DFT results

| compound | symmetry | theory | energy of formation [eV/atom] |
|---|---|---|---|
| TaWO4 | Pmmm | PBEsol | -2.30 |
| Rh2Sn | Pnma | PBEsol | -0.38 |